First-principles data

| crystal | symmetry | system | theory | remark | result |
|---|---|---|---|---|---|
| delafossite AgInO2 | R-3m | Se substituting for Ag, 1 in 16 | DFT (LDA) | doubtful: the moment doesn't fit the electron count, so bands are partly filled on this k-mesh | total spin magnetic moment of the cell 1.122 μ_B; maximum spin magnetic moment on a single atom 0.313 μ_B |
| SnBa2Te3 | P-1 | P-for-Te substitution (5-fold site), 1/18 substitution | DFT (r2SCAN) | - | total spin magnetic moment of the cell 1 μ_B; maximum spin magnetic moment on a single atom 0.156 μ_B |
| Bi2S3O12 | C2/c | Ti-for-Bi substitution, 1/4 substitution | BEEF-vdW | - | total spin magnetic moment of the cell 0.999 μ_B |
| Al2In3P4Sb | Cm | neutral vacant In site (site 3 of 3), supercell size: 30 atoms | WC | doubtful | total spin magnetic moment of the cell 0.999 μ_B |
| PbGe4O9 | C2 | neutral vacant Ge site (site 1 of 3), supercell size: 28 atoms | DFT (r2SCAN) | - | total spin magnetic moment of the cell 0.074 μ_B; maximum spin magnetic moment on a single atom 0.309 μ_B |
| Zn2MgSSe2 | Cm | As-for-Se substitution (site 3 of 4), 1/8 substitution | DFT (r2SCAN) | doubtful: the moment doesn't fit the electron count, so bands are partly filled on this k-mesh | total spin magnetic moment of the cell 0.776 μ_B; maximum spin magnetic moment on a single atom 0.231 μ_B |
| AgIn5S4Se4 | P-42m | N substituting for Se, 1 in 8 | vdW-DF2 | - | total spin magnetic moment of the cell 0.966 μ_B; maximum spin magnetic moment on a single atom 0.431 μ_B |
| akimotoite (MgSiO3) | R-3 | Co-for-Mg substitution, 1/8 substitution | WC | - | total spin magnetic moment of the cell 3 μ_B; maximum spin magnetic moment on a single atom 2.573 μ_B |
| ordered AlP0.75As0.25 | P-4m2 | Si-for-Al substitution (next to 4 P), 1/16 substitution | hybrid DFT (HSE06) | doubtful | total spin magnetic moment of the cell 0.000 μ_B; maximum spin magnetic moment on a single atom 0.000 μ_B |
| alpha-MoO3 | Pnma | As substituting for Mo, 25% As | rVV10 | - | total spin magnetic moment of the cell 0.988 μ_B; maximum spin magnetic moment on a single atom 0.509 μ_B |
| V3O7 | Pmmn | neutral vacant vanadium site (7-fold site), supercell size: 40 atoms | rVV10 | - | total spin magnetic moment of the cell 1 μ_B |
| rhombohedral double perovskite TaBiBa2O6 | - | Pt-for-Bi substitution, 1/4 substitution | DFT (PBEsol) | doubtful | total spin magnetic moment of the cell 0.407 μ_B; maximum spin magnetic moment on a single atom 0.256 μ_B |
| BaSiP2O8 | C2/m | Br-for-O substitution (4-fold site), 1/24 substitution | DFT (r2SCAN) | - | total spin magnetic moment of the cell 1 μ_B; maximum spin magnetic moment on a single atom 0.197 μ_B |
| Ag2SrBaSb2 | P-3m1 | neutral vacant Sb site, supercell size: 24 atoms | DFT (r2SCAN) | doubtful: the moment doesn't fit the electron count, so bands are partly filled on this k-mesh | total spin magnetic moment of the cell 0.555 μ_B; maximum spin magnetic moment on a single atom 0.027 μ_B |
| NiBa3O4 | R-3c | Zn-for-Ni substitution, 1/4 substitution | r2SCAN+rVV10 | - | total spin magnetic moment of the cell 6 μ_B; maximum spin magnetic moment on a single atom 1.399 μ_B |
| GaS | R-3m | V substituting for S, 25% V | rVV10 | doubtful: the moment doesn't fit the electron count, so bands are partly filled on this k-mesh | total spin magnetic moment of the cell 1.622 μ_B; maximum spin magnetic moment on a single atom 1.397 μ_B |
| rhombohedral TiBaO3 | R3m | Cd-for-Ti substitution, 1/7 substitution | rMS-RPBEl | - | total spin magnetic moment of the cell 2 μ_B; maximum spin magnetic moment on a single atom 0.135 μ_B |
| L12 Fe3Ge | - | Ru-for-Ge substitution, 1/8 substitution | DFT (PBEsol) | doubtful | total spin magnetic moment of the cell 49.25 μ_B |
| CuSiO3 | P2_1/m | Sn-for-Cu substitution, 1/6 substitution | LDA+U | not the ground state | total spin magnetic moment of the cell 3 μ_B; maximum spin magnetic moment on a single atom 0.505 μ_B |
| ordered MoSe0.75Te1.25 | Pm | Al-for-Mo substitution (site 4 of 4), 25% Al doping | rev-vdW-DF2 | doubtful: the moment doesn't fit the electron count, so bands are partly filled on this k-mesh | total spin magnetic moment of the cell 0.640 μ_B; maximum spin magnetic moment on a single atom 0.296 μ_B |
| rhombohedral GaLaO3 | R-3c | Eu-for-La substitution, 1/8 substitution | DFT (r2SCAN) | - | total spin magnetic moment of the cell 6 μ_B |
| Ba3AlN3 | P63/m | neutral Ba vacancy, 42-atom cell | vdW-DF-cx | doubtful: the moment doesn't fit the electron count, so bands are partly filled on this k-mesh | total spin magnetic moment of the cell 1.499 μ_B; maximum spin magnetic moment on a single atom 0.376 μ_B |
| KRb2TeH | P4/mmm | As-for-Te substitution, 1/8 substitution | DFT (r2SCAN) | - | total spin magnetic moment of the cell 1 μ_B; maximum spin magnetic moment on a single atom 0.788 μ_B |
| Bi3InS6 | Cmc21 | P substituting for S (site 1 of 4), 1 in 24 | r2SCAN+D3(BJ) | - | total spin magnetic moment of the cell 1 μ_B; maximum spin magnetic moment on a single atom 0.416 μ_B |